DFT results

triclinic Co13Cu2 in No. 2 | r2SCAN | net magnetization 1.66 μB per atom
tetragonal Ti8NiCu3 in No. 123 | r2SCAN (remark: the magnetic order is undecided) | net magnetization 0.00 μB per atom
hexagonal Zr6NiAl2 in No. 189 | r2SCAN | net magnetization 0.00 μB per atom
monoclinic AgCrF4 in No. 14 | HSE06 (remark: the magnetic order is undecided) | net magnetization 0.00 μB per atom
Ag(C5H5N)(SCN) in P212121 | r2SCAN+D4 | net magnetization 0.00 μB per atom
orthorhombic Hf2Ta3Si4 in No. 62 | r2SCAN | net magnetization 0.00 μB per atom
rhombohedral YScO2 in No. 166 | r2SCAN+rVV10 | net magnetization 0.00 μB per atom
tetragonal Mg4CdTl3 in No. 123 | r2SCAN | net magnetization 0.00 μB per atom
Sc2Mg2Ag in I4/mmm | r2SCAN | net magnetization 0.00 μB per atom
monoclinic Na2NiSnO4 in No. 10 | r2SCAN+U | net magnetization 0.00 μB per atom
orthorhombic NbSn in No. 63 | r2SCAN | net magnetization 0.00 μB per atom
rhombohedral Zn8(TeO)(O2)7 in No. 146 | r2SCANh | net magnetization 0.00 μB per atom
monoclinic ZrTi4N6 in No. 12 | r2SCAN | net magnetization 0.00 μB per atom
orthorhombic ordered RbTe0.5S0.5 in No. 62 | r2SCAN+rVV10 | net magnetization 0.00 μB per atom
hexagonal Zr6MnTe2 in No. 189 | r2SCAN | net magnetization 0.26 μB per atom
tetragonal Cd8Zn23CoTe32 in No. 111 | PBEsol | net magnetization 0.00 μB per atom
orthorhombic BaSrZnP2 in No. 36 | r2SCAN+rVV10 | net magnetization 0.00 μB per atom
rhombohedral Sc17TiB36 in No. 166 | r2SCAN | net magnetization 0.00 μB per atom
Li4MgHg in P-3m1 | r2SCAN | net magnetization 0.00 μB per atom
monoclinic Ca2CoSbO6 in No. 14 | r2SCAN+U | net magnetization 0.00 μB per atom
monoclinic Ca3SnSi2O9 in No. 14 | HSE06 | net magnetization 0.00 μB per atom
trigonal SrGeTeO6 in No. 149 | r2SCAN | net magnetization 0.00 μB per atom
GdFeO3-type bismuth manganite | r2SCAN | net magnetization 0.80 μB per atom; vs experiment: BiMnO3 (perovskite): saturation moment per atom = 0.72 μB
Li4Ni3V2Sb3O16 in Cm | r2SCAN+U (remark: the magnetic order is undecided) | net magnetization 0.18 μB per atom
tetragonal Gd10S19 in No. 86 | r2SCAN (remark: the magnetic order is undecided) | net magnetization 0.00 μB per atom
hexagonal TbNi2Al in No. 194 | r2SCAN (remark: 4f moments left out) | net magnetization 0.00 μB per atom
tetragonal Zr3Pd12Zn in No. 123 | r2SCAN | net magnetization 0.00 μB per atom
orthorhombic BaCu3O4 in No. 65 | r2SCAN+rVV10 | net magnetization 0.00 μB per atom
monoclinic Cd2ZnS3 in No. 9 | r2SCAN+rVV10 | net magnetization 0.00 μB per atom
monoclinic ordered Hg0.0625Zn0.9375O in No. 8 | r2SCANh | net magnetization 0.00 μB per atom
tetragonal CuGa2AsTe2 in No. 119 | HSE06 | net magnetization 0.00 μB per atom
tetragonal ordered Mg0.25Zn0.75Te in No. 121 | r2SCANh | net magnetization 0.00 μB per atom